Calculations on the SiI<sub>2</sub>N(C(CH<sub>3</sub>)(NCH<sub>3</sub>))(CH<sub>3</sub>)* → Me-amd* + SiI<sub>2</sub>* step on NiSi(010) (Ni/Si termination, axes b < a < c) (Me-amd: N,N'-dimethylacetamidinate) with RPBE//rev-vdW-DF2 (remark: not checked against measurements) yield a reaction energy (each species adsorbed separately) of -1.18 eV. With LDA, we obtain for a parallel bilayer of WSi2N4 in AbBcBbA AbBcBbA stacking (ε<sub>xx</sub> = ε<sub>yy</sub> = +4%, atomic planes listed from the bottom, A/B/C for anions and a/b/c for cations) (remark: not checked against measurements) an energy relative to AbBcBbA BcCaCcB stacking of 58.53 meV per unit cell and an interlayer spacing between the facing atomic planes of 3.719 Å. Calculations on a substitutional tellurium impurity at the arsenic site in luzonite Ga<sub>3</sub>AlAs<sub>4</sub> (P-43m) (atomically ordered alloy) with DD-RSH-CAM + a hydrogenic model with r²SCAN's band mass (remark: this method missed its lab check) yield a transition level above valence band (+1/0) of 1.89 eV and a transition level below conduction band (+1/0) of 0.00 eV. With r²SCAN with a full core hole, we obtain for an O atom (of a hydroxyl; neighbours Ga at 2.04 Å (which has 5 O), Zn at 2.16 Å (5 O), In at 2.18 Å (6 O); H at 1.001 Å; 1.0 Å from the defect) at interstitial H (charge +1; as a hydroxyl; nearest metals Zn at 2.3 Å, Ga at 2.4 Å, Zn at 2.4 Å, In at 2.6 Å and Zn at 2.7 Å) in non-crystalline InGaZnO<sub>4</sub> formed by cooling at 3 kelvin per picosecond (1 eV smearing, energy calibration from the experimental ZnO peak position) (remark: not checked against measurements; a learned potential made the glass) a peak cross-section of the O K-edge absorption (the only peak) of 1.29 Mb. Calculations on the band of the C-H stretch of CH bonded to two C and Ru (5 modes per cell) at the reacting site before the step O-Ru(C5H5)(CO)2* + H2O → O-Ru(OH)(CO)2* + CpH (earlier: RuCpEt(CO)2 binds at O-H and loses Et as C2H6) on low-cristobalite SiO<sub>2</sub>(101) (single-silanol coverage: 4.9 nm⁻²) (cell area 1.6 nm²) with r²SCAN+rVV10 (remark: such values missed their lab check in r2SCAN+rVV10) yield a harmonic wavenumber of the band's lowest mode of 3217 cm-1 and a harmonic wavenumber of the band's highest mode of 3245 cm-1. With HSE06 on r²SCAN geometries, we obtain for an O atom (bonded to 2 Ga and 2 Zn at 1.92 to 2.35 Å) in amorphous gallium zinc oxide with an atomic Ga:Zn ratio of 1:1 (no defects, quench #5) (remark: such values missed their lab check; a learned potential made the glass) a quadrupole coupling C_Q of ¹⁷O of -2.28 MHz. Calculations on the reaction Hf(NH2)Cp2Cl2* → HfCp2Cl2* + NH2* on Hf/N-terminated HfN(100) with optB88-vdW//rev-vdW-DF2 (remark: this method puts whole depositions too far uphill; an adsorbate's ring lies on the surface, and has nearly left its metal) yield a reaction energy (each species adsorbed separately) of 0.83 eV. Calculations on Si substituting for Cu at the Σ5 (310)[001] symmetric tilt grain boundary in θ-CuAl2 (solute coverage of 2.2 nm⁻²) with r²SCAN + Landauer transport (remark: this method missed its lab check on pure metals' clean boundaries; may include another fault beside the boundary; the solute hardly binds there; the solute's site lies off the boundary plane; may not be converged) yield a specific resistance added to the clean boundary's of 0.127 fΩ m², a specific resistance of 0.629 fΩ m², a mean electron reflection probability of 36.8 % and a Landauer conductance per area of 0.5845 ×10¹⁵ S/m².